Computed values

| formula | space group | system | method | remark | result | observed |
|---|---|---|---|---|---|---|
| LiBrI6 | R-3m | - | DFT (PBEsol) | - | frequency of the lowest Γ-point optical mode (negative values denote imaginary frequencies) -30.29 cm-1 | - |
| ordered In0.75Ga0.25P | Amm2 | (001) biaxial strain, ε∥ = +2.25%, ε⊥ = 0 | r2SCAN meta-GGA | - | directional harmonic mean hole mass ⟨1/mh*⟩⁻¹ 0.170 m₀; E_strained − E_unstrained 11.51 meV per atom; average of the two in-plane principal stresses (tension taken as positive) 3.263 GPa | - |
| Bi4Sb2Se9 | Cm | - | r2SCAN+D3(BJ) | - | a 19.60 Å; unit-cell edge length b 4.102 Å; cell parameter along the c axis 13.58 Å; D_calc 6.984 g/cm^3; mean nearest-neighbor separation 2.855 Å; angle β between the conventional lattice vectors a and c 128.8 ° | - |
| SnSc3 | Pm-3m | - | SevenNet-0 (machine-learned potential) | - | formation energy -0.50 eV per atom | - |
| ZnCdMg4S6 | P2/m | - | DD-RSH-CAM | - | computed band gap Eg 2.99 eV | - |
| SnRh2Ba | Pmmn | - | HSE06 hybrid DFT | - | formation energy -0.58 eV per atom | - |
| Pt3Pd3Ge8 | Pm | Pm ordered phase, 75% dissimilar pairs | r2SCAN meta-GGA | - | D_calc 10.04 g/cm^3; mean nearest-neighbor separation 2.551 Å; a 6.886 Å; unit-cell edge length b 3.978 Å; cell parameter along the c axis 9.261 Å; angle β between the conventional lattice vectors a and c 104.5 ° | - |
| FeCo2Ga | Fm-3m | - | DFT (PBEsol) | - | electronic DOS in a window of about ±0.2 eV centered on the Fermi energy 0.291 states/eV per atom; average electron speed at the Fermi level 5.862 10⁵ m/s; spin polarisation near the Fermi level 52.25 %; max. atomic spin moment ms 2.718 Bohr magnetons | - |
| Ba3SiS4O | R3m | at 1.5 GPa | HSE06 hybrid DFT | - | computed direct band gap 3.872 eV | - |
| La2Se2HF | P-6m2 | - | DFT-LDA | - | bulk modulus 90 GPa | - |
| FeGdGe2 | Cmcm | - | DFT (PBEsol) | - | frequency of the lowest Γ-point optical mode (negative values denote imaginary frequencies) -101.8 cm-1 | - |
| Ba3GeAlSn2 | Imm2 | - | DFT (PBEsol) | - | electronic DOS in a window of about ±0.2 eV centered on the Fermi energy 0.507 states/eV per atom; Hill shear modulus 20.53 GPa; Young's modulus E in the Hill approximation 51.43 GPa; VRH Poisson's ratio 0.253; vL (polycrystal) 3.421 km/s; polycrystalline shear wave velocity 1.969 km/s | - |
| CuRu5W2 | Amm2 | - | DFT (PBEsol) | - | computed band gap Eg 0.00 eV | - |
| 2H-copper(I) chromite | - | up-down-up-down spin configuration | DD-PBE0 | - | computed band gap Eg 2.60 eV | CuCrO2 (R-3m): band gap 3.2 eV |
| C2N4O4Se3 | C2/c | - | r2SCAN+D3(BJ) | - | volume per atom 16.0 A^3/atom | - |
| Fe2Nb | Fd-3m | - | revTPSS | doubtful: it includes the strain energy of another functional's geometry | formation energy -0.10 eV per atom | Fe2Nb (P63/mmc): formation enthalpy -61.505 kJ/mol (298 K) |